Calculated properties

formula  space group  case  method  remark  base-10 logarithm of the solid solubility of fluorine at 100 °C in atoms per matrix atom  base-10 logarithm of the solid solubility of fluorine at 400 °C in atoms per matrix atom  base-10 logarithm of the solid solubility of fluorine at 800 °C in atoms per matrix atom
N3Ta4  I4/mmm  interstitial F atom (F_i), under 1 bar each of HF and H2, if no compound forms  r2SCAN+rVV10 on rescaled r2SCAN geometries  not checked against measurements  -41.3  -24.9  -17.2
RuTi  Pm-3m  interstitial F atom (F_i), under 1 bar of F2, if no compound forms  r²SCAN  not checked against measurements  -12.3  -8.4  -6.6
Ta2C (tantalum hemicarbide)  P-3m1  interstitial F atom (F_i), under 1 bar each of HF and H2, if no compound forms  r²SCAN  not checked against measurements  -29.7  -18.9  -13.8
Os  P63/mmc  interstitial F, under 1 bar each of HF and H2, if no compound forms  PBEsol on rescaled r2SCAN geometries  not checked against measurements  -113.7  -65.2  -42.7